Relaxed structures from a DFT study of IrO(CH2CHCHCH2) adsorbed on Ir(100)

They can include metastable forms and reference structures, such as a clean host or a free molecule. Learned potentials proposed many of the starting structures, and made any amorphous part.

A slab (C4H6Ir81O), relaxed in rev-vdW-DF2 with the first 48 atoms held:
92
Lattice="10.9144 0 0 0 10.9144 0 0 0 25" pbc="T T F"
Ir 0 0 6
Ir 2.729 0 6
Ir 5.457 0 6
Ir 8.186 0 6
Ir 0 2.729 6
Ir 2.729 2.729 6
Ir 5.457 2.729 6
Ir 8.186 2.729 6
Ir 0 5.457 6
Ir 2.729 5.457 6
Ir 5.457 5.457 6
Ir 8.186 5.457 6
Ir 0 8.186 6
Ir 2.729 8.186 6
Ir 5.457 8.186 6
Ir 8.186 8.186 6
Ir 1.364 1.364 7.929
Ir 4.093 1.364 7.929
Ir 6.822 1.364 7.929
Ir 9.55 1.364 7.929
Ir 1.364 4.093 7.929
Ir 4.093 4.093 7.929
Ir 6.822 4.093 7.929
Ir 9.55 4.093 7.929
Ir 1.364 6.822 7.929
Ir 4.093 6.822 7.929
Ir 6.822 6.822 7.929
Ir 9.55 6.822 7.929
Ir 1.364 9.55 7.929
Ir 4.093 9.55 7.929
Ir 6.822 9.55 7.929
Ir 9.55 9.55 7.929
Ir 0 0 9.859
Ir 2.729 0 9.859
Ir 5.457 0 9.859
Ir 8.186 0 9.859
Ir 0 2.729 9.859
Ir 2.729 2.729 9.859
Ir 5.457 2.729 9.859
Ir 8.186 2.729 9.859
Ir 0 5.457 9.859
Ir 2.729 5.457 9.859
Ir 5.457 5.457 9.859
Ir 8.186 5.457 9.859
Ir 0 8.186 9.859
Ir 2.729 8.186 9.859
Ir 5.457 8.186 9.859
Ir 8.186 8.186 9.859
Ir 1.378 1.352 11.811
Ir 4.106 1.38 11.816
Ir 6.842 1.362 11.827
Ir 9.569 1.355 11.8
Ir 1.375 4.088 11.799
Ir 4.115 4.108 11.849
Ir 6.819 4.093 11.844
Ir 9.539 4.071 11.824
Ir 1.359 6.825 11.797
Ir 4.092 6.822 11.807
Ir 6.81 6.805 11.846
Ir 9.528 6.8 11.827
Ir 1.362 9.55 11.816
Ir 6.833 9.549 11.822
Ir 9.553 9.539 11.815
Ir 4.089 9.56 11.8
Ir 5.451 0.004 13.631
Ir 0.048 2.737 13.613
Ir 2.735 2.724 13.63
Ir 0.002 5.448 13.627
Ir 2.679 5.468 13.627
Ir 0.002 8.159 13.628
Ir 2.72 8.194 13.63
Ir 5.445 8.242 13.625
Ir 8.19 8.171 13.642
Ir 2.742 10.912 13.639
Ir 5.44 2.691 13.713
Ir 8.204 5.45 13.701
Ir 0.007 10.893 13.679
Ir 8.222 10.912 13.676
Ir 8.297 2.669 13.796
Ir 5.352 5.591 13.768
Ir 6.759 3.974 15.442
C 8.91 0.46 15.693
O 5.647 5.472 15.684
C 10.317 10.879 15.723
C 8.757 1.937 15.811
H 9.715 2.443 16.017
H 10.4 9.847 16.09
H 0.112 0.627 16.243
H 8.183 10.792 16.282
C 7.631 2.512 16.598
H 6.864 1.772 16.88
H 7.979 3.084 17.481

A slab (C4H6Ir81O), relaxed in rev-vdW-DF2 with the first 48 atoms held:
92
Lattice="10.9144 0 0 0 10.9144 0 0 0 25" pbc="T T F"
Ir 0 0 6
Ir 2.729 0 6
Ir 5.457 0 6
Ir 8.186 0 6
Ir 0 2.729 6
Ir 2.729 2.729 6
Ir 5.457 2.729 6
Ir 8.186 2.729 6
Ir 0 5.457 6
Ir 2.729 5.457 6
Ir 5.457 5.457 6
Ir 8.186 5.457 6
Ir 0 8.186 6
Ir 2.729 8.186 6
Ir 5.457 8.186 6
Ir 8.186 8.186 6
Ir 1.364 1.364 7.929
Ir 4.093 1.364 7.929
Ir 6.822 1.364 7.929
Ir 9.55 1.364 7.929
Ir 1.364 4.093 7.929
Ir 4.093 4.093 7.929
Ir 6.822 4.093 7.929
Ir 9.55 4.093 7.929
Ir 1.364 6.822 7.929
Ir 4.093 6.822 7.929
Ir 6.822 6.822 7.929
Ir 9.55 6.822 7.929
Ir 1.364 9.55 7.929
Ir 4.093 9.55 7.929
Ir 6.822 9.55 7.929
Ir 9.55 9.55 7.929
Ir 0 0 9.859
Ir 2.729 0 9.859
Ir 5.457 0 9.859
Ir 8.186 0 9.859
Ir 0 2.729 9.859
Ir 2.729 2.729 9.859
Ir 5.457 2.729 9.859
Ir 8.186 2.729 9.859
Ir 0 5.457 9.859
Ir 2.729 5.457 9.859
Ir 5.457 5.457 9.859
Ir 8.186 5.457 9.859
Ir 0 8.186 9.859
Ir 2.729 8.186 9.859
Ir 5.457 8.186 9.859
Ir 8.186 8.186 9.859
Ir 1.355 1.361 11.8
Ir 4.091 1.361 11.807
Ir 9.536 1.378 11.825
Ir 1.367 4.094 11.805
Ir 4.111 4.079 11.846
Ir 9.539 4.116 11.825
Ir 1.377 6.823 11.798
Ir 4.105 6.805 11.813
Ir 6.843 6.816 11.835
Ir 9.566 6.836 11.8
Ir 4.093 9.543 11.8
Ir 1.365 9.554 11.8
Ir 6.831 9.553 11.825
Ir 9.549 9.559 11.818
Ir 6.816 1.386 11.858
Ir 6.818 4.094 11.853
Ir 0.003 0.004 13.634
Ir 8.193 0.015 13.643
Ir 2.676 2.72 13.626
Ir 10.912 2.738 13.626
Ir 0.03 5.469 13.622
Ir 2.727 5.464 13.632
Ir 0.035 8.199 13.618
Ir 2.733 8.185 13.63
Ir 5.446 8.18 13.625
Ir 2.714 10.901 13.629
Ir 5.442 10.861 13.63
Ir 8.231 2.744 13.706
Ir 5.444 5.491 13.699
Ir 8.21 8.2 13.675
Ir 5.318 2.6 13.784
Ir 8.261 5.544 13.807
Ir 6.789 3.989 15.407
O 5.532 2.595 15.737
C 8.412 7.808 15.751
C 8.468 6.327 15.876
H 9.46 5.928 16.134
H 9.334 8.309 16.083
H 7.53 8.261 16.227
C 7.362 5.668 16.593
H 6.473 6.29 16.761
C 7.505 4.457 17.348
H 8.5 4.024 17.494
H 6.778 4.231 18.132

A slab (C4H6Ir81O), relaxed in rev-vdW-DF2 with the first 48 atoms held:
92
Lattice="10.9144 0 0 0 10.9144 0 0 0 25" pbc="T T F"
Ir 0 0 6
Ir 2.729 0 6
Ir 5.457 0 6
Ir 8.186 0 6
Ir 0 2.729 6
Ir 2.729 2.729 6
Ir 5.457 2.729 6
Ir 8.186 2.729 6
Ir 0 5.457 6
Ir 2.729 5.457 6
Ir 5.457 5.457 6
Ir 8.186 5.457 6
Ir 0 8.186 6
Ir 2.729 8.186 6
Ir 5.457 8.186 6
Ir 8.186 8.186 6
Ir 1.364 1.364 7.929
Ir 4.093 1.364 7.929
Ir 6.822 1.364 7.929
Ir 9.55 1.364 7.929
Ir 1.364 4.093 7.929
Ir 4.093 4.093 7.929
Ir 6.822 4.093 7.929
Ir 9.55 4.093 7.929
Ir 1.364 6.822 7.929
Ir 4.093 6.822 7.929
Ir 6.822 6.822 7.929
Ir 9.55 6.822 7.929
Ir 1.364 9.55 7.929
Ir 4.093 9.55 7.929
Ir 6.822 9.55 7.929
Ir 9.55 9.55 7.929
Ir 0 0 9.859
Ir 2.729 0 9.859
Ir 5.457 0 9.859
Ir 8.186 0 9.859
Ir 0 2.729 9.859
Ir 2.729 2.729 9.859
Ir 5.457 2.729 9.859
Ir 8.186 2.729 9.859
Ir 0 5.457 9.859
Ir 2.729 5.457 9.859
Ir 5.457 5.457 9.859
Ir 8.186 5.457 9.859
Ir 0 8.186 9.859
Ir 2.729 8.186 9.859
Ir 5.457 8.186 9.859
Ir 8.186 8.186 9.859
Ir 1.356 1.366 11.821
Ir 4.097 1.36 11.813
Ir 6.815 1.375 11.829
Ir 9.541 1.371 11.816
Ir 1.366 4.092 11.83
Ir 4.106 4.092 11.842
Ir 6.816 4.087 11.822
Ir 9.547 4.097 11.813
Ir 1.362 6.823 11.814
Ir 4.093 6.822 11.813
Ir 6.813 6.819 11.813
Ir 9.551 6.825 11.809
Ir 4.083 9.549 11.821
Ir 6.82 9.545 11.81
Ir 9.554 9.55 11.805
Ir 1.366 9.555 11.824
Ir 10.896 2.729 13.635
Ir 0.004 5.462 13.633
Ir 2.731 5.475 13.637
Ir 0.001 8.189 13.636
Ir 2.726 8.176 13.642
Ir 5.456 8.18 13.634
Ir 8.188 8.193 13.628
Ir 5.472 10.886 13.62
Ir 8.188 10.911 13.628
Ir 10.895 10.912 13.631
Ir 2.724 0.012 13.691
Ir 2.731 2.71 13.66
Ir 8.197 2.72 13.705
Ir 5.466 5.467 13.717
Ir 8.2 5.491 13.666
Ir 5.432 2.677 13.789
Ir 6.986 4.145 15.466
C 2.785 0.669 15.728
C 3.17 2.11 15.687
C 4.626 2.405 15.795
H 1.78 0.507 16.137
H 3.522 0.015 16.22
H 5.208 1.551 16.178
H 4.35 4.523 16.205
H 2.519 2.793 16.257
C 5.057 3.699 16.368
O 7.692 4.281 17.042
H 5.39 3.646 17.416

A slab (C4H6Ir81O), relaxed in rev-vdW-DF2 with the first 48 atoms held:
92
Lattice="10.9144 0 0 0 10.9144 0 0 0 25" pbc="T T F"
Ir 0 0 6
Ir 2.729 0 6
Ir 5.457 0 6
Ir 8.186 0 6
Ir 0 2.729 6
Ir 2.729 2.729 6
Ir 5.457 2.729 6
Ir 8.186 2.729 6
Ir 0 5.457 6
Ir 2.729 5.457 6
Ir 5.457 5.457 6
Ir 8.186 5.457 6
Ir 0 8.186 6
Ir 2.729 8.186 6
Ir 5.457 8.186 6
Ir 8.186 8.186 6
Ir 1.364 1.364 7.929
Ir 4.093 1.364 7.929
Ir 6.822 1.364 7.929
Ir 9.55 1.364 7.929
Ir 1.364 4.093 7.929
Ir 4.093 4.093 7.929
Ir 6.822 4.093 7.929
Ir 9.55 4.093 7.929
Ir 1.364 6.822 7.929
Ir 4.093 6.822 7.929
Ir 6.822 6.822 7.929
Ir 9.55 6.822 7.929
Ir 1.364 9.55 7.929
Ir 4.093 9.55 7.929
Ir 6.822 9.55 7.929
Ir 9.55 9.55 7.929
Ir 0 0 9.859
Ir 2.729 0 9.859
Ir 5.457 0 9.859
Ir 8.186 0 9.859
Ir 0 2.729 9.859
Ir 2.729 2.729 9.859
Ir 5.457 2.729 9.859
Ir 8.186 2.729 9.859
Ir 0 5.457 9.859
Ir 2.729 5.457 9.859
Ir 5.457 5.457 9.859
Ir 8.186 5.457 9.859
Ir 0 8.186 9.859
Ir 2.729 8.186 9.859
Ir 5.457 8.186 9.859
Ir 8.186 8.186 9.859
Ir 1.373 1.355 11.824
Ir 4.09 1.369 11.812
Ir 6.821 1.363 11.802
Ir 9.566 1.384 11.829
Ir 1.362 4.103 11.833
Ir 4.078 4.079 11.825
Ir 6.816 4.092 11.805
Ir 1.355 6.816 11.826
Ir 4.088 6.804 11.809
Ir 6.815 6.829 11.806
Ir 9.543 6.807 11.811
Ir 1.361 9.537 11.814
Ir 4.103 9.541 11.795
Ir 6.821 9.549 11.812
Ir 9.537 9.555 11.799
Ir 9.576 4.088 11.857
Ir 8.177 0.017 13.624
Ir 5.476 2.719 13.629
Ir 8.174 2.723 13.634
Ir 5.459 5.463 13.631
Ir 8.137 5.452 13.619
Ir 2.744 8.176 13.626
Ir 5.449 8.183 13.634
Ir 2.75 10.849 13.621
Ir 5.464 10.905 13.629
Ir 10.9 10.883 13.618
Ir 2.777 5.503 13.704
Ir 8.178 8.205 13.677
Ir 10.876 8.201 13.663
Ir 2.84 2.643 13.795
Ir 10.869 2.671 13.782
Ir 10.79 5.577 13.817
O 1.437 2.288 15.199
Ir 1.383 4.261 15.374
C 10.21 7.823 15.698
C 8.782 8.25 15.722
C 10.439 6.358 15.842
H 9.525 5.814 16.128
H 8.646 9.277 16.084
H 8.105 7.556 16.242
H 10.91 8.454 16.268
C 0.742 5.848 16.536
H 1.529 6.605 16.668
H 0.52 5.345 17.498

A slab (C4H6Ir81O), relaxed in rev-vdW-DF2 with the first 48 atoms held:
92
Lattice="10.9144 0 0 0 10.9144 0 0 0 25" pbc="T T F"
Ir 0 0 6
Ir 2.729 0 6
Ir 5.457 0 6
Ir 8.186 0 6
Ir 0 2.729 6
Ir 2.729 2.729 6
Ir 5.457 2.729 6
Ir 8.186 2.729 6
Ir 0 5.457 6
Ir 2.729 5.457 6
Ir 5.457 5.457 6
Ir 8.186 5.457 6
Ir 0 8.186 6
Ir 2.729 8.186 6
Ir 5.457 8.186 6
Ir 8.186 8.186 6
Ir 1.364 1.364 7.929
Ir 4.093 1.364 7.929
Ir 6.822 1.364 7.929
Ir 9.55 1.364 7.929
Ir 1.364 4.093 7.929
Ir 4.093 4.093 7.929
Ir 6.822 4.093 7.929
Ir 9.55 4.093 7.929
Ir 1.364 6.822 7.929
Ir 4.093 6.822 7.929
Ir 6.822 6.822 7.929
Ir 9.55 6.822 7.929
Ir 1.364 9.55 7.929
Ir 4.093 9.55 7.929
Ir 6.822 9.55 7.929
Ir 9.55 9.55 7.929
Ir 0 0 9.859
Ir 2.729 0 9.859
Ir 5.457 0 9.859
Ir 8.186 0 9.859
Ir 0 2.729 9.859
Ir 2.729 2.729 9.859
Ir 5.457 2.729 9.859
Ir 8.186 2.729 9.859
Ir 0 5.457 9.859
Ir 2.729 5.457 9.859
Ir 5.457 5.457 9.859
Ir 8.186 5.457 9.859
Ir 0 8.186 9.859
Ir 2.729 8.186 9.859
Ir 5.457 8.186 9.859
Ir 8.186 8.186 9.859
Ir 4.102 1.347 11.812
Ir 1.367 1.354 11.811
Ir 6.827 1.361 11.803
Ir 9.554 1.382 11.819
Ir 1.383 4.1 11.821
Ir 4.109 4.076 11.803
Ir 6.838 4.088 11.805
Ir 9.576 4.105 11.847
Ir 1.367 6.823 11.844
Ir 4.089 6.798 11.823
Ir 6.824 6.819 11.802
Ir 9.563 6.835 11.846
Ir 1.357 9.527 11.85
Ir 4.077 9.527 11.825
Ir 6.809 9.552 11.8
Ir 9.544 9.559 11.803
Ir 8.174 0.009 13.631
Ir 10.902 0.037 13.625
Ir 2.735 2.699 13.638
Ir 5.485 2.714 13.628
Ir 8.181 2.728 13.644
Ir 5.484 5.443 13.627
Ir 8.177 5.456 13.635
Ir 5.455 8.175 13.631
Ir 8.13 8.198 13.625
Ir 2.736 10.891 13.634
Ir 5.458 10.909 13.637
Ir 0.04 2.744 13.703
Ir 10.898 5.471 13.696
Ir 2.761 8.176 13.714
Ir 10.789 8.306 13.747
Ir 2.803 5.362 13.804
Ir 1.391 6.791 15.456
C 0.786 2.909 15.731
C 2.265 3.094 15.685
O 0.117 8.147 15.668
C 2.891 4.441 15.844
H 3.978 4.363 15.978
H 0.499 1.952 16.187
H 2.835 2.298 16.191
H 0.217 3.739 16.171
C 2.272 5.47 16.734
H 3.023 6.016 17.327
H 1.455 5.086 17.372

A slab (C4H6Ir81O), relaxed in rev-vdW-DF2 with the first 48 atoms held:
92
Lattice="10.9144 0 0 0 10.9144 0 0 0 25" pbc="T T F"
Ir 0 0 6
Ir 2.729 0 6
Ir 5.457 0 6
Ir 8.186 0 6
Ir 0 2.729 6
Ir 2.729 2.729 6
Ir 5.457 2.729 6
Ir 8.186 2.729 6
Ir 0 5.457 6
Ir 2.729 5.457 6
Ir 5.457 5.457 6
Ir 8.186 5.457 6
Ir 0 8.186 6
Ir 2.729 8.186 6
Ir 5.457 8.186 6
Ir 8.186 8.186 6
Ir 1.364 1.364 7.929
Ir 4.093 1.364 7.929
Ir 6.822 1.364 7.929
Ir 9.55 1.364 7.929
Ir 1.364 4.093 7.929
Ir 4.093 4.093 7.929
Ir 6.822 4.093 7.929
Ir 9.55 4.093 7.929
Ir 1.364 6.822 7.929
Ir 4.093 6.822 7.929
Ir 6.822 6.822 7.929
Ir 9.55 6.822 7.929
Ir 1.364 9.55 7.929
Ir 4.093 9.55 7.929
Ir 6.822 9.55 7.929
Ir 9.55 9.55 7.929
Ir 0 0 9.859
Ir 2.729 0 9.859
Ir 5.457 0 9.859
Ir 8.186 0 9.859
Ir 0 2.729 9.859
Ir 2.729 2.729 9.859
Ir 5.457 2.729 9.859
Ir 8.186 2.729 9.859
Ir 0 5.457 9.859
Ir 2.729 5.457 9.859
Ir 5.457 5.457 9.859
Ir 8.186 5.457 9.859
Ir 0 8.186 9.859
Ir 2.729 8.186 9.859
Ir 5.457 8.186 9.859
Ir 8.186 8.186 9.859
Ir 1.366 1.364 11.796
Ir 4.102 1.353 11.822
Ir 6.817 1.369 11.815
Ir 9.544 1.363 11.798
Ir 1.354 4.086 11.784
Ir 4.087 4.095 11.799
Ir 6.817 4.098 11.805
Ir 9.554 4.096 11.791
Ir 1.365 6.822 11.805
Ir 4.11 6.845 11.842
Ir 6.816 6.822 11.837
Ir 9.538 6.839 11.82
Ir 1.378 9.548 11.808
Ir 9.548 9.555 11.807
Ir 4.109 9.547 11.851
Ir 6.814 9.543 11.852
Ir 0.017 0.009 13.622
Ir 2.71 0.008 13.63
Ir 2.712 2.727 13.618
Ir 10.91 2.727 13.627
Ir 5.456 2.759 13.617
Ir 8.195 2.753 13.622
Ir 8.194 5.437 13.628
Ir 10.909 5.446 13.62
Ir 0.027 8.188 13.625
Ir 8.286 0.071 13.679
Ir 2.655 5.379 13.683
Ir 5.474 5.431 13.7
Ir 2.715 8.219 13.716
Ir 8.287 8.152 13.701
Ir 5.409 0.064 13.751
Ir 5.454 8.141 13.944
Ir 3.853 6.625 15.386
C 6.914 8.939 15.389
C 6.824 10.415 15.38
H 8.012 8.535 15.525
H 7.816 0.04 15.603
C 5.655 0.223 15.844
C 5.967 8.112 16.076
H 5.811 1.242 16.204
H 6.332 7.149 16.438
H 4.869 10.594 16.374
H 5.242 8.606 16.728
O 3.587 6.411 17.068
